Calculated properties

## Ir(cyclo[CCHCHCHCH]) adsorbed on Si-terminated IrSi(011) (axes b < a < c)
rev-vdW-DF2 results
shortest bond from adsorbate Ir to surface Si: 2.35 Å
shortest bond from adsorbate Ir to surface Ir: 2.79 Å
shortest bond from adsorbate C to surface Si: 1.96 Å
longest Ir-C bond length within the adsorbate: 2.37 Å
longest C-C bond length within the adsorbate: 1.45 Å